Simulation summary

[r2SCAN] a-In-Zn-O (cation ratio In:Zn = 2:1), In atom (bonded to 6 O; 3.34 Å from the defect) at an O vacancy (charge 0; the missing O was bonded to 4 In; nearest metals In at 2.0 Å, In at 2.0 Å, In at 2.5 Å, In at 2.6 Å and In at 3.3 Å) (remark: not checked against measurements; a learned potential made the glass; it may ionize in a larger cell; includes a lasting rearrangement of the glass; with the core hole its sign may differ): ΔEB(In 1s, initial state) with respect to the pristine-film In average = 0.37 eV, initial-state contribution to the In 1s binding energy shift, referenced to the same atom with no defect present = 0.15 eV
[r2SCAN] non-crystalline In–Ga–Zn oxide with [In]:[Ga]:[Zn] = 3:2:1, In atom (bonded to 6 O; 3.84 Å from the defect) at an O vacancy holding one H (charge -1; as H on metal; the missing O was bonded to 2 In and 1 Ga; nearest metals Ga at 1.7 Å, In at 1.8 Å, In at 2.2 Å, Ga at 3.1 Å and Ga at 3.4 Å) (remark: not checked against measurements; a learned potential made the glass; it may ionize in a larger cell; metals trap two of the electrons, and in HSE06 such forms are almost never as stable as charge +1; without the cell's charged background, about 0.2 eV higher per unit of positive charge; with the core hole its sign may differ): ΔEB(In 1s, initial state) with respect to the pristine-film In average = 0.03 eV, initial-state contribution to the In 1s binding energy shift, referenced to the same atom with no defect present = -0.02 eV
[r2SCAN] amorphous In-Ga oxide (In:Ga = 2:1), In atom (neighbours O at 2.10, 2.14, 2.16, 2.16, 2.18 and 2.24 Å; nearest metal Ga at 3.07 Å), defect-free, quenched sample 3 (remark: not checked against measurements; a learned potential made the glass): ΔEB(In 1s, initial state) with respect to the pristine-film In average = -0.40 eV
[r2SCAN] a-In-Ga-O (cation ratio In:Ga = 3:1), In atom (bonded to 5 O; to 6 O without the defect; 2.45 Å from the defect) at an O vacancy holding one H (charge -1; as H on metal; the missing O was bonded to 3 In and 1 Ga; nearest metals Ga at 1.7 Å, In at 1.9 Å, In at 2.4 Å, In at 2.5 Å and In at 3.6 Å) (remark: not checked against measurements; a learned potential made the glass; it may ionize in a larger cell; metals trap two of the electrons, and in HSE06 such forms are almost never as stable as charge +1; without the cell's charged background, about 0.2 eV higher per unit of positive charge; with the core hole its sign may differ): ΔEB(In 1s, initial state) with respect to the pristine-film In average = -0.25 eV, initial-state contribution to the In 1s binding energy shift, referenced to the same atom with no defect present = 0.14 eV